{"formula": "GaAl2Te3", "sg": "C2/m, no. 12", "case": "hole carriers", "xc": "r²SCAN + SOC", "Seebeck coefficient S at T = 600 K and doping concentration 1e+18 cm⁻³ [uV/K]": 594, "Seebeck coefficient S at T = 600 K and doping concentration 1e+19 cm⁻³ [uV/K]": 397, "Seebeck coefficient S at T = 600 K and doping concentration 1e+20 cm⁻³ [uV/K]": 205, "Seebeck coefficient S at T = 600 K and doping concentration 1e+21 cm⁻³ [uV/K]": 58}